Formula & Space group & Method & Largest site-resolved magnetic moment [μB] & Spontaneous magnetization [T] & Absolute spin polarisation at the Fermi level [%] & Energy of the lowest non-ferromagnetic order relative to the ferromagnetic state [meV per magnetic atom] \\
\hline
Co$_3$La$_2$Ge$_5$ & Ibam, #72 & GGA-PBE & 0.72 & 0.05 & 8 & 2 \\